Calculated properties

Crystal; System; Theory; Remark; Result
Hf at an Ta site in a-TaB2; average over sites; RPBE on r2SCAN geometries; "not checked against measurements; a learned potential made the glass; sites were chosen for an easy hop of the host's atom"; "vacancy binding energy, Eb, with a neighbouring Ta vacancy (positive if attractive) 0.15 eV; Em into a neighbouring V_Ta 1.78 eV; difference in vacancy-mediated diffusion activation energy from Ta self-diffusion, taken as barrier difference less vacancy binding energy -0.20 eV"
Ag at an Ta site in a-Ta39Al14N47; average over sites; r²SCAN; "not checked against measurements; a learned potential made the glass; some hops differ from the host atom's; some hops don't start from their lowest state; only 2 sites gave a value; sites were chosen for an easy hop of the host's atom"; "vacancy binding energy, Eb, with a neighbouring Ta vacancy (positive if attractive) -0.45 eV; difference in vacancy-mediated diffusion activation energy from Ta self-diffusion, taken as barrier difference less vacancy binding energy -0.76 eV"
Pt on Ta's site in amorphous TaC; mean over sites; r²SCAN; "not checked against measurements; a learned potential made the glass; some hops don't start from their lowest state; only 2 sites gave a value; sites were chosen for an easy hop of the host's atom"; vacancy binding energy, Eb, with a neighbouring Ta vacancy (positive if attractive) -0.20 eV
Pt at an Ta site in a-Ta4N5; average over sites; r²SCAN; "not checked against measurements; a learned potential made the glass; some hops differ from the host atom's; only 1 site gave a value; sites were chosen for an easy hop of the host's atom"; "vacancy binding energy, Eb, with a neighbouring Ta vacancy (positive if attractive) 0.48 eV; difference in vacancy-mediated diffusion activation energy from Ta self-diffusion, taken as barrier difference less vacancy binding energy 1.10 eV"